rutile TiO2 with 6 Hf for Ti in 8 formula units, one quasi-random cell, stress-free, space group Cm, the ideal rutile cell's axes a ≤ b, single domain at 0 K and fixed strain | LDA (remark: the same calculation in r2SCAN+rVV10 missed its lab check; the cell is polar, so this may be a frozen ferroelectric's response; undoped rutile TiO2 comes out much too soft) | smallest principal static dielectric constant εs,min: 37.5 | principal static dielectric constant ε2 (ε1 ≤ ε2 ≤ ε3): 39.7 | largest principal zero-frequency dielectric constant: 41.2
perovskite SrTiO3:Hf (1 Hf_Ti per 4 f.u.), stress-free, space group P1, pseudocubic axes a ≤ b ≤ c, single domain at 0 K and fixed strain | LDA (remark: the same calculation in r2SCAN+rVV10 missed its lab check; a very soft mode makes the permittivity uncertain along one axis; functionals disagree over twofold along one direction; the cell is polar, so this may be a frozen ferroelectric's response; its symmetry isn't settled; omits the quantum motion that keeps real SrTiO3 non-polar) | smallest principal static dielectric constant εs,min: 56.7 | principal static dielectric constant ε2 (ε1 ≤ ε2 ≤ ε3): 253 | largest principal zero-frequency dielectric constant: 331
anatase TiO2 co-doped with 1 Gd and 1 Ta on Ti sites per 8 formula units, most stable configuration found, cell and ions fully relaxed, P1 symmetry, ideal anatase axes (a ≤ b), single-domain response at fixed strain, T = 0 K | GGA-PBEsol (remark: the same calculation in r2SCAN+rVV10 missed its lab check; the cell is polar, so this may be a frozen ferroelectric's response) | smallest principal static dielectric constant εs,min: 22.9 | principal static dielectric constant ε2 (ε1 ≤ ε2 ≤ ε3): 55.5 | largest principal zero-frequency dielectric constant: 58.0
rutile cell of 8 TiO2 formula units in which 1 Al and 1 Ta occupy Ti sites, (001) film, biaxial strain η = -2%, minimum-energy configuration among those sampled, Cm space group, ideal rutile coordinates with a ≤ b, single domain, strain-clamped, at 0 K | r2SCAN+rVV10 with PBEsol's Born charges and ε∞ (remark: this method missed its lab check; the cell is polar, so this may be a frozen ferroelectric's response; undoped rutile TiO2 comes out much too soft) | smallest principal static dielectric constant εs,min: 75.8 | principal static dielectric constant ε2 (ε1 ≤ ε2 ≤ ε3): 85.7 | largest principal zero-frequency dielectric constant: 166
rutile TiO2 supercell (8 formula units) with 5 Zr substituting for Ti, one quasi-random cell, stress-free, space group Imm2, the ideal rutile cell's axes a ≤ b, single domain at 0 K and fixed strain | LDA (remark: the same calculation in r2SCAN+rVV10 missed its lab check; the cell is polar, so this may be a frozen ferroelectric's response; undoped rutile TiO2 comes out much too soft) | smallest principal static dielectric constant εs,min: 38.7 | principal static dielectric constant ε2 (ε1 ≤ ε2 ≤ ε3): 52.7 | largest principal zero-frequency dielectric constant: 54.3
perovskite-phase LaScO3, biaxially strained (110) film, ε = -2%, Pnma structure, apc ≤ bpc, single domain, clamped (constant strain), T = 0 K | r2SCAN+rVV10 with PBEsol's Born charges and ε∞ (remark: not checked against measurements) | smallest principal static dielectric constant εs,min: 25.5 | principal static dielectric constant ε2 (ε1 ≤ ε2 ≤ ε3): 27.4 | largest principal zero-frequency dielectric constant: 28.3
cell of 16 MgO formula units in the NaCl structure with 4 Be substituting for Mg, one quasi-random cell, (001) film at -2% biaxial strain, space group P1, pseudocubic axes a ≤ b, single domain at 0 K and fixed strain | r2SCAN+rVV10 with PBEsol's Born charges and ε∞ (remark: this method missed its lab check; r2SCAN+rVV10 misses the rise in permittivity seen in real (Be,Mg)O films) | smallest principal static dielectric constant εs,min: 7.81 | principal static dielectric constant ε2 (ε1 ≤ ε2 ≤ ε3): 9.09 | largest principal zero-frequency dielectric constant: 12.5
anatase TiO2 supercell of 8 formula units with 1 Ti replaced by Ca and 1 O vacancy, lowest-energy configuration found, relaxed at zero stress, space group Cm, ideal anatase axes a ≤ b, single domain, clamped, 0 K | r2SCAN+rVV10 with PBEsol's Born charges and ε∞ (remark: this method missed its lab check; the anatase cell is probably only metastable; the cell is polar, so this may be a frozen ferroelectric's response) | smallest principal static dielectric constant εs,min: 21.0 | principal static dielectric constant ε2 (ε1 ≤ ε2 ≤ ε3): 40.8 | largest principal zero-frequency dielectric constant: 57.9
anatase TiO2 supercell of 16 formula units with 1 Ti replaced by Ba and 1 O vacancy, most stable configuration found, cell and ions fully relaxed, P1 symmetry, ideal anatase axes (a ≤ b), single-domain response at fixed strain, T = 0 K | GGA-PBEsol (remark: the same calculation in r2SCAN+rVV10 missed its lab check; the anatase cell is partly reconstructed; functionals disagree on whether it's polar; the cell is polar, so this may be a frozen ferroelectric's response) | smallest principal static dielectric constant εs,min: 27.7 | principal static dielectric constant ε2 (ε1 ≤ ε2 ≤ ε3): 55.1 | largest principal zero-frequency dielectric constant: 67.3
rutile cell of 8 TiO2 formula units in which 1 Al and 1 Ta occupy Ti sites, coherent (110) epitaxy on SnO2, most stable of the configurations tested, P1, ideal rutile setting with a ≤ b, single-domain state at 0 K, strain held fixed | GGA-PBEsol (remark: the same calculation in r2SCAN+rVV10 missed its lab check; a very soft mode makes the permittivity uncertain normal to the film; functionals give different space groups; for one orientation of the dopants; the cell is polar, so this may be a frozen ferroelectric's response; undoped rutile TiO2 comes out much too soft) | smallest principal static dielectric constant εs,min: 40.4 | principal static dielectric constant ε2 (ε1 ≤ ε2 ≤ ε3): 77.0 | largest principal zero-frequency dielectric constant: 126
anatase-phase TiO2/SiO2 superlattice with (001) interfaces, 3 and 1 cation planes in turn, stress-free, space group C2, the ideal anatase cell's axes a ≤ b, single domain at 0 K and fixed strain | GGA-PBEsol (remark: the same calculation in r2SCAN+rVV10 missed its lab check) | smallest principal static dielectric constant εs,min: 14.6 | principal static dielectric constant ε2 (ε1 ≤ ε2 ≤ ε3): 21.0 | largest principal zero-frequency dielectric constant: 24.4
rutile TiO2 with 1 Y for Ti and 1 Ta for Ti in 8 formula units, lowest arrangement found, stress-free, space group Cm, the ideal rutile cell's axes a ≤ b, single domain at 0 K and fixed strain | r2SCAN+rVV10 with PBEsol's Born charges and ε∞ (remark: this method missed its lab check; a very soft mode makes the permittivity uncertain along one axis; the cell is polar, so this may be a frozen ferroelectric's response; undoped rutile TiO2 comes out much too soft) | smallest principal static dielectric constant εs,min: 97.9 | principal static dielectric constant ε2 (ε1 ≤ ε2 ≤ ε3): 113 | largest principal zero-frequency dielectric constant: 285
perovskite CaTiO3:Sn (3 Sn_Ti per 8 f.u.), single SQS cell clamped at its stress-free shape and volume, P1 space group, pseudocubic setting with a ≤ b ≤ c, one domain, T = 0 K | GGA-PBEsol (remark: the same calculation in r2SCAN+rVV10 missed its lab check; the cell is polar, so this may be a frozen ferroelectric's response; r2SCAN+rVV10 overestimates undoped CaTiO3's permittivity) | smallest principal static dielectric constant εs,min: 34.2 | principal static dielectric constant ε2 (ε1 ≤ ε2 ≤ ε3): 70.0 | largest principal zero-frequency dielectric constant: 110
rutile TiO2 supercell (16 formula units) with 1 Sn substituting for Ti, stress-free, space group Fmmm, the ideal rutile cell's axes a ≤ b, single domain at 0 K and fixed strain | LDA (remark: the same calculation in r2SCAN+rVV10 missed its lab check; functionals disagree over twofold along one direction; functionals disagree on whether it's polar; undoped rutile TiO2 comes out much too soft) | smallest principal static dielectric constant εs,min: 244 | principal static dielectric constant ε2 (ε1 ≤ ε2 ≤ ε3): 261 | largest principal zero-frequency dielectric constant: 362
rutile cell of 8 TiO2 formula units in which 1 Sc and 1 Sb occupy Ti sites, lowest arrangement found, stress-free, space group C2/m, the ideal rutile cell's axes a ≤ b, single domain at 0 K and fixed strain | LDA (remark: the same calculation in r2SCAN+rVV10 missed its lab check; undoped rutile TiO2 comes out much too soft) | smallest principal static dielectric constant εs,min: 56.3 | principal static dielectric constant ε2 (ε1 ≤ ε2 ≤ ε3): 91.4 | largest principal zero-frequency dielectric constant: 163
rutile TiO2, (110) film strained 25% of the way to the lattice of RhO2, space group Ima2, the ideal rutile cell's axes a ≤ b, single domain at 0 K and fixed strain | r2SCAN+rVV10 with PBEsol's Born charges and ε∞ (remark: this method missed its lab check; its symmetry isn't settled; undoped rutile TiO2 comes out much too soft) | smallest principal static dielectric constant εs,min: 275 | principal static dielectric constant ε2 (ε1 ≤ ε2 ≤ ε3): 387 | largest principal zero-frequency dielectric constant: 860
a (001) superlattice of rutile TiO2 and GeO2, 3 and 3 cation planes in turn, stress-free, space group Amm2, the ideal rutile cell's axes a ≤ b, single domain at 0 K and fixed strain | LDA (remark: the same calculation in r2SCAN+rVV10 missed its lab check; the cell is polar, so this may be a frozen ferroelectric's response; undoped rutile TiO2 comes out much too soft) | smallest principal static dielectric constant εs,min: 25.4 | principal static dielectric constant ε2 (ε1 ≤ ε2 ≤ ε3): 38.1 | largest principal zero-frequency dielectric constant: 48.5
rutile TiO2 with 1 La for Ti and 1 F for O in 8 formula units, lowest arrangement found, stress-free, space group P1, the ideal rutile cell's axes a ≤ b, single domain at 0 K and fixed strain | LDA (remark: the same calculation in r2SCAN+rVV10 missed its lab check; the rutile cell is partly reconstructed; the cell is polar, so this may be a frozen ferroelectric's response; undoped rutile TiO2 comes out much too soft) | smallest principal static dielectric constant εs,min: 14.0 | principal static dielectric constant ε2 (ε1 ≤ ε2 ≤ ε3): 43.5 | largest principal zero-frequency dielectric constant: 45.0
perovskite-phase CaTiO3, (110) film at +2% biaxial strain, space group Pna21, pseudocubic axes a ≤ b, single domain at 0 K and fixed strain | GGA-PBEsol (remark: the same calculation in r2SCAN+rVV10 missed its lab check; the cell is polar, so this may be a frozen ferroelectric's response; r2SCAN+rVV10 overestimates undoped CaTiO3's permittivity) | smallest principal static dielectric constant εs,min: 66.8 | principal static dielectric constant ε2 (ε1 ≤ ε2 ≤ ε3): 224 | largest principal zero-frequency dielectric constant: 226
rutile TiO2 with 2 Al for Ti and 1 O vacancy in 16 formula units, lowest arrangement found, (110) film strained 50% of the way to the lattice of SnO2, space group Cm, the ideal rutile cell's axes a ≤ b, single domain at 0 K and fixed strain | LDA (remark: the same calculation in r2SCAN+rVV10 missed its lab check; the rutile cell can't hold a distortion that may lower it; for one orientation of the dopants; the cell is polar, so this may be a frozen ferroelectric's response; undoped rutile TiO2 comes out much too soft) | smallest principal static dielectric constant εs,min: 41.6 | principal static dielectric constant ε2 (ε1 ≤ ε2 ≤ ε3): 166 | largest principal zero-frequency dielectric constant: 201
rutile-structured TiO2 with 2 lanthanum substituted for titanium and 1 missing oxygen atom per 8 formula units, lowest-energy configuration found, relaxed to zero stress, space group P1, ideal rutile axes with a ≤ b, single domain at 0 K and constant strain | GGA-PBEsol (remark: the same calculation in r2SCAN+rVV10 missed its lab check; the rutile cell is probably only metastable; the rutile cell is partly reconstructed; undoped rutile TiO2 comes out much too soft) | smallest principal static dielectric constant εs,min: 13.6 | principal static dielectric constant ε2 (ε1 ≤ ε2 ≤ ε3): 33.6 | largest principal zero-frequency dielectric constant: 34.3
anatase-phase TiO2 with 1 Ti replaced by Sc and 1 O replaced by Cl in a cell of 8 formula units, most stable configuration found, cell and ions fully relaxed, P1 symmetry, ideal anatase axes (a ≤ b), single-domain response at fixed strain, T = 0 K | GGA-PBEsol (remark: the same calculation in r2SCAN+rVV10 missed its lab check; functionals give different space groups; the cell is polar, so this may be a frozen ferroelectric's response) | smallest principal static dielectric constant εs,min: 25.7 | principal static dielectric constant ε2 (ε1 ≤ ε2 ≤ ε3): 56.5 | largest principal zero-frequency dielectric constant: 98.0
TiO2:Pb,H (rutile, 1 Pb_Ti + 2 H_i in 8 f.u.), most stable arrangement identified, unstressed, Cm (No. 8), ideal rutile frame with a ≤ b, mechanically clamped monodomain at 0 K | r2SCAN+rVV10 with PBEsol's Born charges and ε∞ (remark: this method missed its lab check; undoped rutile TiO2 comes out much too soft) | smallest principal static dielectric constant εs,min: 17.4 | principal static dielectric constant ε2 (ε1 ≤ ε2 ≤ ε3): 38.5 | largest principal zero-frequency dielectric constant: 61.6
rutile cell of 8 TiO2 formula units in which 1 Nd and 1 Ta occupy Ti sites, lowest-energy configuration found, relaxed to zero stress, space group P1, ideal rutile axes with a ≤ b, single domain at 0 K and constant strain | LDA (remark: the same calculation in r2SCAN+rVV10 missed its lab check; functionals give different forms of the rutile cell; a very soft mode makes the permittivity uncertain along one axis; functionals disagree over twofold along one direction; the cell is polar, so this may be a frozen ferroelectric's response; undoped rutile TiO2 comes out much too soft) | smallest principal static dielectric constant εs,min: 66.2 | principal static dielectric constant ε2 (ε1 ≤ ε2 ≤ ε3): 77.3 | largest principal zero-frequency dielectric constant: 162